{"formula": "amorphous phase of InGaZnO4", "case": "reaction In-O + H2S → In-SH + H-O of one molecule with one In-O bond, at one 2.19 Å bond picked as typical, with the attacked In bonded to 6 O, and the leaving O to 4 In at angles of 108°, 112° and 139° to the bond, with the molecule beside it, before it reacts", "xc": "r2SCAN+rVV10", "remark": "a learned potential made the glass; other bonds change too", "Bader charge on In at the site of attack [e]": 1.95, "partial charge (Bader) on the leaving O [e]": -1.27, "net Bader charge on the reacting molecule's S [e]": -0.12, "Bader charge q(H) of the transferred atom [e]": 0.15}
{"formula": "amorphous phase of In2O3", "case": "reaction In-O + NH3 → In-NH2 + H-O of one molecule with one In-O bond, at one 2.21 Å bond picked for a low transition state, with the attacked In bonded to 5 O, and the leaving O to 4 In at angles of 86°, 94° and 146° to the bond, before the molecule comes", "xc": "r2SCAN+rVV10", "remark": "a learned potential made the glass", "Bader charge on In at the site of attack [e]": 1.89, "partial charge (Bader) on the leaving O [e]": -1.27}